DFT results

reactant complex of the gas-phase abstraction Ru(Me-amd)2(CO)2 + H → Ru(CH3NC(CH3)NCH2)(Me-amd)(CO)2 + H2, doublet; Me-amd: N,N'-dimethylacetamidinate
functional: ωB97X-D3(BJ)
S − ΣS(free reactants) at 298 K, 1 bar: -57.8 J/(mol K)